the bcc Mo(110) / D022 Al3Hf(112) junction (listed from the bottom up, matched at 12:3 surface cells, strained by up to 0.8%, close-packed rows parallel) was studied in RPBE (remark: the same calculation in r2SCAN missed its lab check; an idealized interface), where its work of adhesion (between the lower Mo and the upper Al3Hf) equals 3.56 J/m².

Within r2SCAN meta-GGA, the coincidence interface of Cu(111) with β-Si3N4(0001) (lattices matched 9:1 by surface cells, in-plane rotation 0°, Si₃N₄ lattice strained to fit by -0.3% and -0.3%) (remark: this method missed its lab check; an idealized interface) is found to have a work of adhesion of 2.17 J/m² and a work of separation (each face keeping its interfacial atoms) of 2.74 J/m².

Within RPBE, the Ta (bcc)/Cu (fcc) heterojunction with (110)/(111) interface planes (stacking from bottom to top, 10:14 coincidence cell, strain ≤ 1.6%, close-packed rows rotated by 9° from one crystal to the next) (remark: the same calculation in r2SCAN missed its lab check; an idealized interface) is found to have a work of adhesion (between the lower Ta and the upper Cu) of 2.79 J/m².

Within GGA-PBEsol, the hcp Ru(0001) / C49 ZrSi2(001) junction (stacking from bottom to top, 17:4 coincidence cell, strain ≤ 1.9%, close-packed rows rotated by 11° from one crystal to the next) (remark: the same calculation in r2SCAN missed its lab check; an idealized interface) is found to have a work of adhesion (between the lower Ru and the upper ZrSi2) of 3.86 J/m².

the bcc Mo(110) / 1 atomic plane of hcp Ti(0001) / bcc Mo(110) junction (listed from the bottom up, matched at 15:14:15 surface cells, strained by up to 0.9%, close-packed rows parallel) was studied in r2SCAN meta-GGA (remark: this method missed its lab check; an idealized interface; a layer is distorted or partly rebuilt), where its work of adhesion (between the Ti and the upper Mo) equals 5.13 J/m².

Within r2SCAN meta-GGA, the Al-terminated θ-CuAl2(110) / 1 atomic plane of rock-salt TiN(001) / Al-terminated θ-CuAl2(110) junction (listed from the bottom up, matched at 5:12:5 surface cells, strained by up to 2.8%, each crystal's close-packed rows turned from the last one's by 16° then 16°) (remark: this method missed its lab check; an idealized interface; it has moments that may be an artifact) is found to have a work of adhesion (between the TiN and the upper CuAl2) of 1.32 J/m².

Within RPBE, the CsCl-type RuAl(110) / MnP-type NiSi(010) junction (stacking from bottom to top, 9:4 coincidence cell, strain ≤ 2%, close-packed rows rotated by 9° from one crystal to the next) (remark: the same calculation in r2SCAN missed its lab check; an idealized interface; a lower structure may exist) is found to have a work of adhesion (between the lower RuAl and the upper NiSi) of 3.44 J/m².

the Ti-terminated rock-salt TiN(111) / bcc Mo(110) junction (ordered bottom → top, 9:10 lateral supercell, strained ≤0.7%, close-packed directions in parallel) was studied in GGA-PBEsol (remark: the same calculation in r2SCAN missed its lab check; an idealized interface), where its work of adhesion (between the lower TiN and the upper Mo) equals 5.27 J/m².